First-principles data

compound & system & functional & remark & slope of defect formation energy vs. (001) biaxial tensile strain, charge state -2, Fermi level at VBM [meV/%] & formation energy strain slope, uniaxial tension ∥ [100], q = -2, EF − E_VBM = 0 [meV/%] \\
\hline
baddeleyite-type hafnium oxide & Ba–Nb defect pair (Ba_Hf–Nb_Hf), in its lowest form at each charge & HSE06 & the supercell may bias an open shell's anisotropy; not checked against measurements & -421 & -189 \\